the second transition state in the aqueous oxidation of the Si-H bond of Si(OSiH3)(SiH3)2-H (a cluster model of silicon's native oxide) by peracetic acid, 3 further explicit waters, etchant at 1 mol/L, multistep oxidation; at this point: H-O forms, Si-H breaks, O-O breaks and H transfer
functional: ωB97M-V/SMD//B3LYP-D4
Wiberg index of the scissile Si–H bond to the leaving group: 0.61
IAO atomic charge at the Si centre: 0.81 e
IAO-derived partial atomic charge on the H being displaced: -0.20 e

HfCl4 on hydroxylated bixbyite Y2O3(111) with 3.1 bridging OH per nm², coverage 0.52 per nm², reacted: split into HfCl3 (on O and Y) and Cl (on Y), 1 Hf-Cl bond opened
functional: ωB97M-V//r2SCAN+rVV10
remark: not checked against measurements; other products may be lower
adsorption energy with surface reaction, referenced to the gas-phase molecule (exothermic negative): -5.65 eV

the reaction Ta(CH3)3Cl2(g) + H2(g) → Ta(s) + 3 CH3(g) + 2 HCl(g)
functional: optB88-vdW//rev-vdW-DF2
remark: this method missed its lab check, putting depositions too far uphill
electronic energy of reaction: 6.63 eV
reaction free energy ΔG(T = 200 °C, pi = 1 bar for each gas): 4.34 eV
reaction free energy ΔG(T = 300 °C, pi = 1 bar for each gas): 3.92 eV
reaction free energy ΔG(T = 400 °C, pi = 1 bar for each gas): 3.50 eV

NH3 adsorbed on Ge(100)-(2×1), with one Cl on each dimer atom, coverage 0.78 per nm², intact
functional: ωB97M-V//r2SCAN+rVV10
remark: not checked against measurements
energy of adsorption, negative when adsorption is favorable: -0.44 eV

the gas-phase dissociative electron attachment e⁻ + AlHI → AlH⁻ + I
functional: ωB97M-V//ωB97X-D3(BJ)
remark: not checked against measurements
0 K thermochemical limit for the reaction: 1.94 eV

AuLi2Sn (space group F-43m), r2SCAN-optimized geometry
functional: r2SCAN + spin-orbit coupling
Fermi velocity averaged over the Fermi surface: 10.8 ×10⁵ m/s

HNEt2 adsorbed on a free monolayer of MoS2, coverage 0.72 per nm², intact
functional: r2SCAN+rVV10
remark: not checked against measurements
energy of adsorption, negative when adsorption is favorable: -0.45 eV

amorphous multicomponent oxide with In, Ga and Zn cations in a mole ratio of 3:1:1, Ga atom (neighbours O at 1.83, 1.84 and 1.88 Å; nearest metal Ga at 3.16 Å; 1.89 Å from the defect) with the most spin in its sphere at an O vacancy (charge +1; the missing O was bonded to 2 In, 1 Ga and 1 Zn; nearest metals Ga at 1.9 Å, In at 2.4 Å, In at 2.5 Å, Zn at 2.5 Å and In at 3.6 Å)
functional: HSE06 on r2SCAN geometries
remark: not checked against measurements; a learned potential made the glass; it may ionize in a larger cell; this method's Ga and In couplings were 30 to 70% too small in two measured radicals; the isotropic part lacks core polarization; this form is never the stable one in HSE06
isotropic hyperfine parameter for ⁶⁹Ga: 1562 MHz
principal ⁶⁹Ga hyperfine coupling constant of smallest magnitude: 1511 MHz
intermediate-magnitude principal value of the ⁶⁹Ga hyperfine tensor: 1514 MHz
largest-magnitude principal component of the gallium-69 hyperfine interaction: 1661 MHz

V_O at the 180° (110) domain wall in orthorhombic Pca2_1 Hf0.5Zr0.5O2, with the tetragonal pattern reversed and the polar layers in register, cations ordered in planes that alternate along c, charge +2, defect at (0.25, 0.75, 0.25) of the non-polar parent's cell, 3-fold O site, one defect per 74 Å² of wall, wall moving with oxygen crossing the cation plane
functional: PBEsol on r2SCAN+rVV10 geometries
remark: not checked against measurements; depends on the cell's width
domain-wall propagation barrier in the absence of the defect, at equal wall area: 0.256 eV

isolated Ar atom on unsupported monolayer WS2 (1H phase) with one upper-surface S vacancy
functional: r2SCAN+rVV10
remark: r2SCAN+rVV10 missed its lab check on the few such cases measured
adsorption energy (in its physisorption well on the upper side, negative if bound): -0.154 eV

gaseous GaMe2(SMe2), name: (dimethyl sulfide)dimethylgallium
functional: ωB97M-V//ωB97X-D3(BJ)
remark: not checked against measurements
AEA (anion consists of loosely bound fragments): 0.77 eV

self-trapped holes (peroxide, charge state +2) in amorphous In-Zn-O (In:Zn = 1:5), charge +2, as a peroxide ion, with O bonded to Zn at 1.99 Å, Zn at 2.11 Å, and O bonded to Zn at 2.00 Å, Zn at 2.07 Å, Zn at 2.13 Å
functional: r²SCAN
remark: a learned potential made the glass; the holes would rather be in the valence band
length of the O-O bond: 1.530 Å
highest local vibrational mode frequency of the defect (harmonic, frozen host): 788 1/cm
mean Bader atomic charge QB of the specified O atoms: -0.71 e

GaF3(01-12) (5-fold-coordinated site), reaction Ga* + 3 F* + 3 HCOOH(g) → Ga vacancy + Ga(HCOO)3(g) + 3 HF(g) at a top Ga atom (originally bonded to 5 F), 2.01 nm² surface cell
functional: rev-vdW-DF2//r2SCAN+rVV10
remark: r2SCAN+rVV10 missed its lab check on which materials etch
energy change of the overall reaction per etched atom: 3.21 eV

the product complex of the gas-phase oxygen transfer Ir(MeCp) + N2O → IrO(MeCp) + N2, triplet
functional: r2SCAN-D4//ωB97X-D3(BJ)
remark: not checked against measurements; strong spin-orbit coupling is left out
H(298 K) − ΣH(free reactants, 298 K): -368.5 kJ/mol

the gas-phase dissociative electron attachment e⁻ + AsMe2(iPr) → AsMe2⁻ + iPr
functional: r2SCAN-D4//ωB97X-D3(BJ)
remark: not checked against measurements
0 K thermochemical limit for the reaction: 1.69 eV

zirconium-doped Pca2_1 HfO2 (25% of cation sites) with the dopants filling neighbouring cation planes perpendicular to the polar c axis successively, lowest unconstrained ferroelectric switching pathway identified for 32 f.u., Hf24Zr8O64 supercell, zero external stress
functional: HSE06 on r2SCAN+rVV10 geometries
calculated bandgap energy (at the transition state): 5.82 eV